LDA predicts that B3InP4 (R3m, no. 160) (under 10 GPa pressure) has an atomic volume of 13 A^3/atom.
HSE predicts that ordered Mn2Ga0.5Al0.5 (Cmmm, no. 65) ((001) plane strained biaxially by -1.2%) has an atomic volume of 11 A^3/atom.
HSE predicts that ordered Zn0.5Hg0.5S0.5Te0.5 (Pmm2, no. 25) has an atomic volume of 27 A^3/atom.
MACE-MPA-0+D3(BJ) (machine-learned potential) predicts that KNa4CuO2Se (P4/mmm) (+3% uniaxial strain along [001]) has an atomic volume of 21 A^3/atom.
PET-OMAD-S+D3(BJ) (machine-learned potential) gives BiS3Si (P-31m, no. 162) an atomic volume of 22 A^3/atom.
MACE-MPA-0 (machine-learned potential) predicts that ZrCoZn (Cmcm) (-1.6% uniaxial strain along [001]) has an atomic volume of 15 A^3/atom.
LDA gives ordered Hg0.5Zn0.5S0.5Se0.5 (R3m, no. 160) ((0001) plane strained biaxially by -1%) an atomic volume of 23 A^3/atom.
SevenNet-l3i5 (machine-learned potential) gives CHf3N2 (I4/mmm, no. 139) an atomic volume of 12 A^3/atom.